Simulation summary

| Crystal | Space group | Method | Remark | Result |
|---|---|---|---|---|
| Cu2MnWTe5 | C2 | r²SCAN+rVV10 | the magnetic order is undecided | highest magnetic moment on any atom 3.91 μB; magnetic polarization J 0.18 T; magnitude of the spin polarization at the Fermi level 38 %; energy of the lowest non-ferromagnetic order relative to the ferromagnetic state 0.0 meV per magnetic atom |
| CuCoCr2Te6 | Cm | r²SCAN+rVV10 | the magnetic order is undecided | highest magnetic moment on any atom 3.07 μB; magnetic polarization J 0.00 T; magnitude of the spin polarization at the Fermi level 0.00 %; energy of the lowest non-ferromagnetic order relative to the ferromagnetic state -2 meV per magnetic atom |
| Zr₂CrGe₂C | No. 166 | r2SCAN meta-GGA | - | highest magnetic moment on any atom 2.88 μB; magnetic polarization J 0.00 T; magnitude of the spin polarization at the Fermi level 0.00 %; energy of the lowest non-ferromagnetic order relative to the ferromagnetic state -117 meV per magnetic atom |
| YNbPd₂Se₅ | No. 123 | r²SCAN+rVV10 | - | highest magnetic moment on any atom 0.40 μB; magnetic polarization J 0.00 T; magnitude of the spin polarization at the Fermi level 0.00 % |
| Li₄Mn₃Sn₂O₉ | No. 185 | r²SCAN+U | - | highest magnetic moment on any atom 3.93 μB; magnetic polarization J 0.00 T; energy of the lowest non-ferromagnetic order relative to the ferromagnetic state -185 meV per magnetic atom |
| MnScN₂ | No. 117 | r2SCAN meta-GGA | - | highest magnetic moment on any atom 3.20 μB; magnetic polarization J 0.00 T; magnitude of the spin polarization at the Fermi level 0.00 %; energy of the lowest non-ferromagnetic order relative to the ferromagnetic state -98.6 meV per magnetic atom |
| WSiO3 | Pmma | r²SCAN+U | - | highest magnetic moment on any atom 1.69 μB; magnetic polarization J 0.00 T; energy of the lowest non-ferromagnetic order relative to the ferromagnetic state -595.9 meV per magnetic atom |
| Ni2CuC2 | R-3m | r2SCAN meta-GGA | the magnetic order is undecided | highest magnetic moment on any atom 0.83 μB; magnetic polarization J 0.00 T; magnitude of the spin polarization at the Fermi level 0.00 %; energy of the lowest non-ferromagnetic order relative to the ferromagnetic state -1 meV per magnetic atom |
| IrWO6 | R-3 | r²SCAN+U | - | highest magnetic moment on any atom 0.63 μB; magnetic polarization J 0.00 T; magnitude of the spin polarization at the Fermi level 0.00 %; energy of the lowest non-ferromagnetic order relative to the ferromagnetic state -82 meV per magnetic atom |
| NiCoTe₃ | No. 166 | r²SCAN+rVV10 | - | highest magnetic moment on any atom 1.73 μB; magnetic polarization J 0.00 T; magnitude of the spin polarization at the Fermi level 0.00 %; energy of the lowest non-ferromagnetic order relative to the ferromagnetic state -33 meV per magnetic atom |
| Cr₃Ni₃Pd | No. 63 | r2SCAN meta-GGA | the magnetic order is undecided | highest magnetic moment on any atom 2.94 μB; magnetic polarization J 0.00 T; magnitude of the spin polarization at the Fermi level 0.00 % |
| GdSc₃O₆ | No. 7 | r2SCAN meta-GGA | the magnetic order is undecided | highest magnetic moment on any atom 6.84 μB; magnetic polarization J 0.00 T; energy of the lowest non-ferromagnetic order relative to the ferromagnetic state -1 meV per magnetic atom |